Simulation summary

HSE06 predicts that the (001) surface of TiNbAu (space group P4/nmm) (9.2 Å film) (remark: doubtful: it includes the strain energy of another functional's geometry) has a specific surface energy of 1.52 J m⁻².

vdW-DF3-opt2 gives the (010) face of Y6Rh5Pd (space group Cmmm) (7.2 Å thick) (remark: doubtful: it includes the strain energy of another functional's geometry) a specific surface energy of 1.51 J m⁻².